Computed values

Calculations on Mg3BN3 [P63/mmc] with DD-RSH-CAM yield a calculated DD-RSH-CAM minimum direct gap minus fundamental gap of 0.00 eV.
With DD-RSH-CAM with spin-orbit coupling, we obtain for KAg₂SbS₄ [P3₂21, trigonal] a calculated DD-RSH-CAM minimum direct gap minus fundamental gap of 0.15 eV.
Calculations on GaSe₂ [P1̄, triclinic] with DD-RSH-CAM with spin-orbit coupling yield a calculated DD-RSH-CAM minimum direct gap minus fundamental gap of 0.01 eV.
Calculations on MgCd₃Se₄ [P4̄3m, cubic] with DD-RSH-CAM with spin-orbit coupling yield a calculated DD-RSH-CAM minimum direct gap minus fundamental gap of 0.00 eV.
Calculations on Mg₄CdSe₅ [P3m1, trigonal] with DD-RSH-CAM with spin-orbit coupling yield a calculated DD-RSH-CAM minimum direct gap minus fundamental gap of 0.00 eV.
Calculations on MgHgS2 [I-42d] with DD-RSH-CAM with spin-orbit coupling yield a calculated DD-RSH-CAM minimum direct gap minus fundamental gap of 0.00 eV.
With DD-RSH-CAM with spin-orbit coupling, we obtain for BaAg₂SnS₄ [I222, orthorhombic] a calculated DD-RSH-CAM minimum direct gap minus fundamental gap of 0.64 eV.
Calculations on lutetium oxide [Ia3̄, cubic] with DD-RSH-CAM with spin-orbit coupling yield a calculated DD-RSH-CAM minimum direct gap minus fundamental gap of 0.00 eV.
With DD-RSH-CAM with spin-orbit coupling, we obtain for aluminum arsenite [R3̄, rhombohedral] a calculated DD-RSH-CAM minimum direct gap minus fundamental gap of 0.70 eV.
Calculations on BeCdSi₂P₄ [I4̄, tetragonal] with DD-RSH-CAM with spin-orbit coupling yield a calculated DD-RSH-CAM minimum direct gap minus fundamental gap of 0.02 eV.
With DD-RSH-CAM with spin-orbit coupling, we obtain for MgAl₂GeN₄ [I4̄2m, tetragonal] a calculated DD-RSH-CAM minimum direct gap minus fundamental gap of 0.00 eV.
With DD-RSH-CAM with spin-orbit coupling, we obtain for SrGa2S4 [Cccm] a calculated DD-RSH-CAM minimum direct gap minus fundamental gap of 0.10 eV.
Calculations on Ag₂In₂Te₃S [C2, monoclinic] with DD-RSH-CAM with spin-orbit coupling yield a calculated DD-RSH-CAM minimum direct gap minus fundamental gap of 0.00 eV.
With DD-RSH-CAM with spin-orbit coupling, we obtain for Zn3BeS4 [R3m] a calculated DD-RSH-CAM minimum direct gap minus fundamental gap of 0.00 eV.
Calculations on Li₂Tl₂SnTe₄ [Fmm2, orthorhombic] with DD-RSH-CAM with spin-orbit coupling yield a calculated DD-RSH-CAM minimum direct gap minus fundamental gap of 0.03 eV.
With DD-RSH-CAM with spin-orbit coupling, we obtain for In₃PS₃ [Pmn2₁, orthorhombic] a calculated DD-RSH-CAM minimum direct gap minus fundamental gap of 0.00 eV.
Calculations on gallium vanadate [I4̄, tetragonal] with DD-RSH-CAM with spin-orbit coupling yield a calculated DD-RSH-CAM minimum direct gap minus fundamental gap of 0.27 eV.
Calculations on SrTiN₂ [P4/nmm, tetragonal] with DD-RSH-CAM with spin-orbit coupling yield a calculated DD-RSH-CAM minimum direct gap minus fundamental gap of 0.02 eV.
With DD-RSH-CAM with spin-orbit coupling, we obtain for La₂(HPO₃)₃ [Pnma, orthorhombic] a calculated DD-RSH-CAM minimum direct gap minus fundamental gap of 0.00 eV.
With DD-RSH-CAM with spin-orbit coupling, we obtain for beta-NaFeO2-type zinc germanium nitride a calculated DD-RSH-CAM minimum direct gap minus fundamental gap of 0.00 eV.
With DD-RSH-CAM with spin-orbit coupling, we obtain for LiSrAl3N4 [P-1] a calculated DD-RSH-CAM minimum direct gap minus fundamental gap of 0.29 eV.
With DD-RSH-CAM with spin-orbit coupling, we obtain for Cd4TeSe3 [I-42m] a calculated DD-RSH-CAM minimum direct gap minus fundamental gap of 0.00 eV.
Calculations on Ca₂BeN₂ [P2₁/c, monoclinic] with DD-RSH-CAM yield a calculated DD-RSH-CAM minimum direct gap minus fundamental gap of 0.09 eV.
With DD-RSH-CAM, we obtain for calcium pyrovanadate [P1̄, triclinic] a calculated DD-RSH-CAM minimum direct gap minus fundamental gap of 0.04 eV.
With DD-RSH-CAM with spin-orbit coupling, we obtain for Ca₃AlAs₃ [Pnma, orthorhombic] a calculated DD-RSH-CAM minimum direct gap minus fundamental gap of 0.00 eV.
With DD-RSH-CAM with spin-orbit coupling, we obtain for pyrochlore La2Hf2O7 [Fd-3m] a calculated DD-RSH-CAM minimum direct gap minus fundamental gap of 0.00 eV.
With DD-RSH-CAM with spin-orbit coupling, we obtain for AgBiCl₄ [C2/c, monoclinic] a calculated DD-RSH-CAM minimum direct gap minus fundamental gap of 0.01 eV.
Calculations on HfTi3O8 [P-1] with DD-RSH-CAM with spin-orbit coupling yield a calculated DD-RSH-CAM minimum direct gap minus fundamental gap of 0.08 eV.
Calculations on Mg5SeS4 [I4/mmm] with DD-RSH-CAM with spin-orbit coupling yield a calculated DD-RSH-CAM minimum direct gap minus fundamental gap of 0.14 eV.
With DD-RSH-CAM, we obtain for ScAl₃N₄ [Cm, monoclinic] a calculated DD-RSH-CAM minimum direct gap minus fundamental gap of 0.05 eV.
With DD-RSH-CAM with spin-orbit coupling, we obtain for ZrSe3 [P21/m] a calculated DD-RSH-CAM minimum direct gap minus fundamental gap of 0.36 eV.
With DD-RSH-CAM with spin-orbit coupling, we obtain for monoclinic Li2SnO3 [C2/c] a calculated DD-RSH-CAM minimum direct gap minus fundamental gap of 0.10 eV.